Calculated properties

## ZnTe (P63mc), -1% biaxial strain in the (0001) plane
bond-order (force field) results
energy relative to the unstrained cell: 1.748 meV/atom
mean in-plane stress, positive in tension: -1.038 GPa

## Hf2CN4 (P-3m1), +2% biaxial strain in the (0001) plane
HSE06 results
remark: doubtful
energy relative to the unstrained cell: 9.539 meV/atom

## Ni3Ta (Pmmn, #59), -0.5% biaxial strain parallel to (001)
PET-OMAD-S (machine-learned potential) results
energy relative to the unstrained cell: 0.722 meV/atom
mean in-plane stress, positive in tension: -1.946 GPa

## Al3Ga4P3Sb4 (R3m, #160), -1.6% biaxial strain parallel to (0001)
SevenNet-0 (machine-learned potential) results
energy relative to the unstrained cell: 3.579 meV/atom
mean in-plane stress, positive in tension: -1.424 GPa

## Mo3S4 (R-3), +4.5% shear strain between [11-20] and [0001]
GAM results
energy relative to the unstrained cell: 3.465 meV/atom
shear stress: 1.375 GPa

## Cl2Cu, 2D form, uniaxial strain of -2.4% in the sheet plane, transverse to the shortest primitive vector
r2SCAN results
energy relative to the unstrained cell: 1.325 meV/atom
uniaxial stress, positive in tension: -0.315 N/m

## Fe2Ni2PdPt2 (C2/m, #12), -0.5% [001] uniaxial strain
PET-OMat-S (machine-learned potential) results
energy relative to the unstrained cell: 0.193 meV/atom
uniaxial stress, positive in tension: -0.988 GPa

## Ga10La2Ni (I4/mmm, #139), +3% biaxial strain parallel to (100), zero out-of-plane strain
PBEsol results
remark: doubtful
energy relative to the unstrained cell: 15.92 meV/atom

## Sr3GeO (Pnma), +2.4% uniaxial strain along [010], other dimensions held
r2SCAN results
energy relative to the unstrained cell: 4.173 meV/atom
uniaxial stress, positive in tension: 2.169 GPa

## Mg2O6PbZr (R3, #146), +3% biaxial strain parallel to (0001), zero out-of-plane strain
SCAN results
energy relative to the unstrained cell: 23.73 meV/atom
mean in-plane stress, positive in tension: 10.52 GPa

## GaP (R-3m), +1.5% shear strain between [11-20] and [1-100]
GFN1-xTB (tight binding) results
energy relative to the unstrained cell: 0.487 meV/atom
shear stress: 0.453 GPa

## Pt, -3.6% [001] uniaxial strain
GFN1-xTB (tight binding) results
energy relative to the unstrained cell: -1.248 meV/atom
uniaxial stress, positive in tension: 0.417 GPa

## AlAs6BGa4 (P3m1, #156), +2% biaxial strain parallel to (11-20)
r2SCAN results
energy relative to the unstrained cell: 8.878 meV/atom
mean in-plane stress, positive in tension: 3.240 GPa

## Ni2PtTi (P4/mmm, #123), -3% biaxial strain parallel to (001)
PET-MAD-S 1.6 (machine-learned potential) results
energy relative to the unstrained cell: 25.84 meV/atom
mean in-plane stress, positive in tension: -11.36 GPa

## Pb3SSeSnTe2 (Pmm2, #25), -0.8% biaxial strain parallel to (001)
r2SCAN results
remark: doubtful: the cell may not be fully relaxed
energy relative to the unstrained cell: 1.509 meV/atom

## TlGaSeTe (P-6m2), -4.5% biaxial strain in the (0001) plane, other dimensions held
r2SCAN+D3(BJ) results
remark: doubtful
energy relative to the unstrained cell: 32.06 meV/atom

## PTa (I4_1md, #109), +2% [001] uniaxial strain
SCAN+rVV10 results
energy relative to the unstrained cell: 3.861 meV/atom
uniaxial stress, positive in tension: 4.318 GPa

## AlLaS3 (R-3c, #167), -3% [1-100] uniaxial strain
PET-MAD-S 1.6 (machine-learned potential) results
energy relative to the unstrained cell: 5.519 meV/atom
uniaxial stress, positive in tension: -2.977 GPa

## tetradymite-type Bi2SeTe2, uniaxial ε_[1-100] = +1.5%, ε_⊥ = 0
GFN1-xTB (tight binding) results
energy relative to the unstrained cell: 1.693 meV/atom
uniaxial stress, positive in tension: 1.214 GPa

## Sn2Si5C (I-4), +1.2% biaxial strain in the (001) plane
r2SCAN results
energy relative to the unstrained cell: 2.758 meV/atom
mean in-plane stress, positive in tension: 1.857 GPa

## OTl2 (R-3m, #166), +0.75% [11-20] uniaxial strain
LDA results
energy relative to the unstrained cell: 0.146 meV/atom
uniaxial stress, positive in tension: 0.296 GPa

## Ba3Cu4O8Sr (Cm, #8), +3% biaxial strain parallel to (010), zero out-of-plane strain
r2SCAN results
remark: doubtful
energy relative to the unstrained cell: 16.89 meV/atom

## Al5Ga3N8 (C222, #21), +1.5% [100] uniaxial strain
PET-MAD-S 1.6 (machine-learned potential) results
energy relative to the unstrained cell: 2.699 meV/atom
uniaxial stress, positive in tension: 6.582 GPa

## Ga3In2P5 (Cm, #8), -2.4% [010] uniaxial strain
GFN1-xTB (tight binding) results
energy relative to the unstrained cell: 4.151 meV/atom
uniaxial stress, positive in tension: -2.371 GPa

## InN3ScY (Imm2, #44), -0.75% [001] uniaxial strain
PET-OMat-S (machine-learned potential) results
energy relative to the unstrained cell: 0.632 meV/atom
uniaxial stress, positive in tension: -2.036 GPa

## O5V2 (Pbam, #55), sheared by +4.5% between the [010] and [001] axes
PET-OMAD-S (machine-learned potential) results
energy relative to the unstrained cell: 2.898 meV/atom
shear stress: 1.459 GPa

## Al3Ba2In5 (P-4m2, #115), +1.5% biaxial strain parallel to (001), zero out-of-plane strain
PBEsol results
energy relative to the unstrained cell: 3.530 meV/atom
mean in-plane stress, positive in tension: 1.417 GPa

## Cr3Ge2V3 (R32, #155), +1.6% biaxial strain parallel to (0001)
PET-OMat-S (machine-learned potential) results
energy relative to the unstrained cell: 7.288 meV/atom
mean in-plane stress, positive in tension: 5.603 GPa

## CoGe2IrTa2 (Pmc2_1, #26), +2.4% biaxial strain parallel to (100), zero out-of-plane strain
PBEsol results
energy relative to the unstrained cell: 26.70 meV/atom
mean in-plane stress, positive in tension: 11.76 GPa

## NaBiS2 (I41/amd), +0.5% uniaxial strain along [110]
MACE-MPA-0 (machine-learned potential) results
energy relative to the unstrained cell: 0.129 meV/atom
uniaxial stress, positive in tension: 0.343 GPa

## Cs2S2Se (Cmc2_1, #36), uniaxial ε_[001] = -3%, ε_⊥ = 0
SOGGA11 results
remark: doubtful: it relaxed to a cell whose proportions differ from the given one's by over 8%
energy relative to the unstrained cell: 2.248 meV/atom
uniaxial stress, positive in tension: -0.301 GPa

## Ruddlesden-Popper Ba2SnO4 (I4/mmm), +3% shear strain between [110] and [001]
PBEsol results
energy relative to the unstrained cell: 1.966 meV/atom
shear stress: 1.281 GPa